Compound; Symmetry; System; Method; Remark; Gallium-69 contact hyperfine constant [MHz]; Dipolar hyperfine coupling T(⁶⁹Ga) (A∥ = A_iso + 2T) [MHz]
wurtzite GaN; P6_3mc; nearest-neighbor Be(i)–B(Ga) pair, charge +1, spin 1/2, about Cs symmetry, nucleus: Ga with 4 N at 1.93 to 2.04 Å, 3.25 Å from the atom with the most spin, mean of 2 alike; HSE06; "this charge is never the stable one; the isotropic part lacks core polarization"; 35.4; 1.88